Simulation summary

Crystal & Symmetry & Case & Method & Remark & Result \\
\hline
amorphous Ga-Zn mixed oxide with a molar Ga-to-Zn ratio of 2:1 & - & Zn atom (bonded to 4 O; 3.32 Å from the defect) at an O vacancy holding one H (charge -1; as H on metal; the missing O was bonded to 3 Ga; nearest metals Ga at 1.8 Å, Ga at 2.4 Å, Ga at 2.5 Å, Ga at 2.6 Å and Zn at 3.0 Å) & LAK on r²SCAN geometries & such values missed their lab check; a learned potential made the glass; metals trap two of the electrons, and in HSE06 such forms are almost never as stable as charge +1 & ⁶⁷Zn NQCC (C_Q) 27.5 MHz \\
beta-trisilicon tetranitride & P6_3/m & B_Si-Ti_Si associate, q = -1, point group Cs & PBEsol at r²SCAN's lattice & - & interatomic distance d_B–N from the defect B, averaged over 3 adjacent N atoms 1.583 angstrom \\
the second intermediate in the aqueous cleavage of the Si-C bond of SiF3-CH2SiH3 (a cluster model of SiC or SiCO) by HF2⁻ & - & 3 further explicit waters, etchant at 1 mol/L, associative path; at this point: adduct & ωB97M-V/SMD//B3LYP-D4 & - & Wiberg bond index (WBI) for the Si-C bond to the departing group 0.67; net atomic charge of the silicon centre from intrinsic atomic orbitals 1.91 e; IAO-derived partial atomic charge on the C being displaced -1.11 e \\
gas-phase reaction SiCl3Br → SiCl3 + Br & - & - & a collision-limit estimate on CCSD(T)//PBE0-D3(BJ) & not checked against measurements & upper-limit estimate of log10(k∞ / s⁻¹) at T = 200 °C -25.1; upper-limit estimate of log10(k∞ / s⁻¹) at T = 300 °C -17.7; upper-limit estimate of log10(k∞ / s⁻¹) at T = 400 °C -12.6 \\
quartz (silicon dioxide) & P3_221 & Al_Si, N↑ − N↓ equivalent to 2 μB at q = +1 and 1 μB at q = 0 & HSE06 hybrid DFT & - & offset ΔQ of the potential energy curve minima for charge states +1 and 0 2.65 amu^½ Å; largest atomic displacement between the +1 and 0 charge states 0.19 angstrom \\
orthorhombic yttrium palladium silicide Y3Pd2Si3 & Cmcm & r2SCAN-relaxed structure, a < b < c & r²SCAN + Boltzmann transport with a constant relaxation time & this method missed its lab check on Hall coefficients for a constant mean free path; so anisotropic that a polycrystal's value can lie far from the mean & ordinary low-field Hall coefficient RH for B ∥ a at 295 K (negative for electrons) -8.39 ×10⁻¹⁰ m³/C; low-field ordinary Hall constant at 295 K for a field applied along the b direction (positive if hole-like) 7.36 ×10⁻¹⁰ m³/C; low-field ordinary Hall coefficient RH at 295 K for B ∥ c 10.2 ×10⁻¹⁰ m³/C; ordinary Hall coefficient R0 in the weak-field limit at 295 K, averaged over directions (negative for electron-like carriers) 3.04 ×10⁻¹⁰ m³/C \\
wurtzite-type Al0.67Sc0.33N doped with silicon on 2.08% of the cation sites and carbon on 2.08% of the anion sites & - & zero stress, one Al31Sc16SiCN47 special quasirandom structure (SQS), single-domain & r²SCAN+rVV10 & - & clamped-ion piezoelectric stress constant e33 -0.50 C/m2; internal-strain term of e33 3.06 C/m2; clamped-ion component C33 of the elastic tensor 365 GPa \\
wurtzite AlN with B on 8.33% of the cation sites & - & (0001) film at -3% biaxial strain, one quasi-random Al44B4N48 cell, uniform polarization reversal through the layered hexagonal structure & HSE06 on r²SCAN+rVV10 geometries & not checked against measurements & barrier height for polarization switching 582.2 meV per formula unit \\